DFT results

With r²SCAN+rVV10, we obtain for La6As2Te3Se (space group C2/m) a states at the Fermi level per eV per atom of its element (Se 4p) of 0.038. With r²SCAN, we obtain for ZnNiGe (space group F-43m) a states at the Fermi level per eV per atom of its element (Ni 3d) of 0.47, a states at the Fermi level per eV per atom of its element (Zn 3d) of 0.018, a states at the Fermi level per eV per atom of its element (Ge 4s) of 0.054 and a states at the Fermi level per eV per atom of its element (Ge 4p) of 0.50. Calculations on Fe2IrPt9 (space group P4/mmm) with r²SCAN yield a states at the Fermi level per eV per atom of its element (Fe 3d) of 0.44, a states at the Fermi level per eV per atom of its element (Ir 5d) of 1.58 and a states at the Fermi level per eV per atom of its element (Pt 5d) of 0.87. With r²SCAN, we obtain for Zr3S (space group I-4) a states at the Fermi level per eV per atom of its element (Zr 4d) of 0.80 and a states at the Fermi level per eV per atom of its element (S 3p) of 0.078. Calculations on Ta4AuCo2Se12 (space group C2/m) with r²SCAN+rVV10 yield a states at the Fermi level per eV per atom of its element (Co 3d) of 0.33, a states at the Fermi level per eV per atom of its element (Au 5d) of 0.28, a states at the Fermi level per eV per atom of its element (Ta 5d) of 0.33 and a states at the Fermi level per eV per atom of its element (Se 4p) of 0.14. With r²SCAN, we obtain for Ca2Rh4PdSb3 (space group P-4m2) a states at the Fermi level per eV per atom of its element (Ca 3d) of 0.33, a states at the Fermi level per eV per atom of its element (Rh 4d) of 0.77, a states at the Fermi level per eV per atom of its element (Pd 4d) of 0.82, a states at the Fermi level per eV per atom of its element (Sb 5s) of 0.046 and a states at the Fermi level per eV per atom of its element (Sb 5p) of 0.48. Calculations on Y3Sc3CuTe2 (space group P-62m) with r²SCAN yield a states at the Fermi level per eV per atom of its element (Y 4d) of 0.92, a states at the Fermi level per eV per atom of its element (Sc 3d) of 1.78, a states at the Fermi level per eV per atom of its element (Cu 3d) of 0.17, a states at the Fermi level per eV per atom of its element (Te 5s) of 0.005 and a states at the Fermi level per eV per atom of its element (Te 5p) of 0.057. With r²SCAN, we obtain for cobalt digermanide (space group Pnnm) a states at the Fermi level per eV per atom of its element (Co 3d) of 0.29, a states at the Fermi level per eV per atom of its element (Ge 4s) of 0.035 and a states at the Fermi level per eV per atom of its element (Ge 4p) of 0.16. With r²SCAN, we obtain for BaPd2Ga2Al (space group Cmcm) a states at the Fermi level per eV per atom of its element (Ba 5d) of 0.51, a states at the Fermi level per eV per atom of its element (Pd 4d) of 0.26, a states at the Fermi level per eV per atom of its element (Ga 4s) of 0.030, a states at the Fermi level per eV per atom of its element (Ga 4p) of 0.45 and a states at the Fermi level per eV per atom of its element (Al 3p) of 0.37. Calculations on AlGeTe3 (space group Cmc2_1) with r²SCAN+rVV10 yield a states at the Fermi level per eV per atom of its element (Al 3p) of 0.054, a states at the Fermi level per eV per atom of its element (Ge 4s) of 0.34, a states at the Fermi level per eV per atom of its element (Ge 4p) of 0.082, a states at the Fermi level per eV per atom of its element (Te 5s) of 0.008 and a states at the Fermi level per eV per atom of its element (Te 5p) of 0.60. With r²SCAN, we obtain for LiCa2Rh2 (space group Immm) a states at the Fermi level per eV per atom of its element (Ca 3d) of 0.20 and a states at the Fermi level per eV per atom of its element (Rh 4d) of 0.42. With r²SCAN, we obtain for Ag13Mg3 (space group P4mm) a states at the Fermi level per eV per atom of its element (Ag 4d) of 0.033. With r²SCAN, we obtain for YPt2Ga2 (space group I4/mmm) a states at the Fermi level per eV per atom of its element (Y 4d) of 0.63, a states at the Fermi level per eV per atom of its element (Pt 5d) of 0.29, a states at the Fermi level per eV per atom of its element (Ga 4s) of 0.068 and a states at the Fermi level per eV per atom of its element (Ga 4p) of 0.41. With r²SCAN, we obtain for Ga6Ni6Hf (space group Immm) a states at the Fermi level per eV per atom of its element (Hf 5d) of 0.88, a states at the Fermi level per eV per atom of its element (Ni 3d) of 0.60, a states at the Fermi level per eV per atom of its element (Ga 4s) of 0.036 and a states at the Fermi level per eV per atom of its element (Ga 4p) of 0.32. Calculations on PtPd5Fe2 (space group Pbam) with r²SCAN yield a states at the Fermi level per eV per atom of its element (Fe 3d) of 0.42, a states at the Fermi level per eV per atom of its element (Pd 4d) of 0.44 and a states at the Fermi level per eV per atom of its element (Pt 5d) of 0.44. With r²SCAN+rVV10, we obtain for Np3PbCs3S8 (space group R-3m) a states at the Fermi level per eV per atom of its element (Pb 6s) of 0.00, a states at the Fermi level per eV per atom of its element (Pb 6p) of 0.018, a states at the Fermi level per eV per atom of its element (Np 6d) of 0.066, a states at the Fermi level per eV per atom of its element (Np 5f) of 1.28 and a states at the Fermi level per eV per atom of its element (S 3p) of 0.032.